Calculated properties

At the r²SCAN level, rhombohedral potassium tin tribromide (R-3) shows a high-frequency dielectric constant ε∞ (r2SCAN) of 3.30.
At the HSE level, tetragonal titanium nitride fluoride (P4/nmm) shows a calculated Eg (direct) of 2.24 eV.
At the Quantum ESPRESSO (PBE, charged gate) level, Cl|Ge2Si4|H at +1% strain with 25×10¹² electrons per cm² shows a band gap change due to the Stark effect of 189 meV and a capacitance-equivalent oxide thickness of 1.65 nm.
According to r²SCAN, tetragonal ScCo2B2C (I4/mmm) has a largest atomic magnetic moment of 0.91 Bohr magnetons, a saturation magnetization of 0.00 T, a magnitude of the spin polarisation P at the Fermi energy of 0.0 % and a FM stabilisation energy against the most favourable competing order of -28 meV per magnetic atom.
According to r²SCAN, trigonal Ga11As9Te2 (P3m1) has a volume of 24.1 A^3/atom.
According to r2SCAN+rVV10, trigonal MgGeTe2 (P-3m1) has a volume of 26.7 A^3/atom.
At the r²SCAN level, tetragonal Mg2ZnO3 (I4/mmm) shows an E_form of -2.50 eV atom⁻¹.
At the r²SCAN level, cubic tantalum oxynitride (P213) shows an E_form of -1.88 eV atom⁻¹.
Experiment gives Cu2Te (hexagonal, P6/mmm) a density of 7.34 g/cm³. Experiment gives Cu2Te (phase not stated) a cohesive energy of 3.18 eV per atom (heats of formation). According to r²SCAN, Cu2Te (P-3m1) has a calculated density of 7.94 g/cm3, an E_coh of 3.10 eV atom⁻¹ and a Fermi-level density of states of 0.436 per eV per atom.
According to r2SCAN with broken-symmetry determinants, the NV⁻ center in 3C-SiC under (+1.45, +1.45, −1.1)% strain has a singlet energy relative to the triplet of 0.18 eV.
According to r²SCAN, HfV2Ga4 (I4/mmm) has a calculated density of 8.79 g/cm3 and a Fermi-level density of states of 0.30 per eV per atom.
At the r²SCAN level, monoclinic RaNiSi (C2/m) shows a volume of 26.7 A^3/atom.